DFT results

B4 MgSe, migration of the Mg interstitial, ion charge: 2, path: the easiest by r²SCAN+rVV10 on a learned potential's paths => diffusion energy barrier 0.79 eV